Simulation summary

According to r2SCAN, SrY3Fe in Pm-3m has a mean spins by Hirshfeld partitioning (Fe) of 1.42 μB.

At the r2SCAN level, CuAlSeS in I212121 shows an effective mass of the hole polaron of 1.3 m_e.

According to r2SCAN, GaAl(PO4)2 in C2 (300 K) has a 50% thermal conductivity accumulation frequency of 62 cm⁻¹ and a 90% thermal conductivity accumulation frequency of 156 cm⁻¹.

At the r2SCAN+SOC level, Sn2Sb2Te4S in P-3m1 (remark: The undoped crystal's own electrons and holes change the coefficient by 10 μV/K or more up to 10¹⁸ per cm³ at 300 K, up to 10¹⁹ at 600 K and up to 10²⁰ at 900 K, and the second set's often at heavier doping and lower temperature too. Those values hang on the gap, and on giving electrons and holes the same relaxation time. r2SCAN usually makes a gap too narrow. HSE06 gives these bands a gap of 0.11 eV) shows an intrinsic Seebeck coefficient at 300 K of 5 μV/K.

According to r2SCAN, BaAu2In5 in C2/m has an EFG V_zz (Au) of 5.77 ×10²¹ V/m² and a quadrupole asymmetry parameter for gold of 0.80.

At the r2SCAN with HSE06 band edges level, interstitial N in Ca4TiN4 in P-1 shows a (2+/+) defect level above the top of the valence band of 0.18 eV.

At the r2SCAN level, Cu2ZnSiTeS3 in Cm shows a 1D u_rms(Cu) at 298 K of 0.122 angstrom, a 1D u_rms(Zn) at 298 K of 0.110 angstrom, a 1D u_rms(Si) at 298 K of 0.084 angstrom, a 1D u_rms(Te) at 298 K of 0.090 angstrom and a 1D u_rms(S) at 298 K of 0.091 angstrom.

At the r2SCAN+rVV10 level, CuGaTe2 in R3m shows a F_vib(200 K) of -9 meV atom⁻¹.

According to r2SCAN, Ca4PdPt in C2/c has an EFG V_zz (Pt) of 9.77 ×10²¹ V/m² and a quadrupole asymmetry parameter for platinum of 0.62.

According to HSE06+SOC, valence-band holes in Na2CuP in Cmcm has a (PF/τ)_max (300 K, abs(S) ≥ 100 μV/K) of 3.8 ×10¹⁰ W/(m K² s).

At the r2SCAN level, the Mössbauer hyperfine parameters of 197Au in Ag4AuSb in Pm shows a nuclear quadrupole splitting of Au of -0.07 mm/s.

According to r2SCAN, Y6IrSn2 in P-62m has an EFG V_zz (Ir) of 18.7 ×10²¹ V/m², a quadrupole asymmetry parameter for iridium of 0.00, a magnitude of e²qQ/h at the Ir site of 369 MHz and a maximum iridium nuclear quadrupole resonance (NQR) frequency of 185 MHz.

At the r2SCAN level, the 197Au Mössbauer spectrum of Sr2Ag2Au in C2/m shows a nuclear quadrupole splitting of Au of 1.70 mm/s, an EFG V_zz (Au) of 15.7 ×10²¹ V/m² and a quadrupole asymmetry parameter for gold of 0.37.

At the r2SCAN+rVV10 with HSE06 band edges level, the Bi2O2Se(103)/GaAs(110) interface shows a band offset CBM(Bi2O2Se) − CBM(GaAs) of -1.34 eV.

According to r2SCAN shifted to the HSE06 gap, Sr5TaN4F2 in Amm2 has a calculated blueshift of the absorption onset from the bandgap of 0.34 eV, a direct absorption onset at α = 10 μm⁻¹ of 1.51 eV, a coefficient of direct absorption for 589 nm light of 7.5 per μm and a limiting efficiency of a 0.5-micrometre-thick solar cell based on the direct absorption spectrum of 22.3 %.

According to DD-RSH-CAM, a chlorine-for-sulfur substitution (ClS) in P-phase Cu2MoS4 has a (0/−) defect level above the top of the valence band of 2.13 eV and a (0/−) defect level below the bottom of the conduction band of 0.14 eV.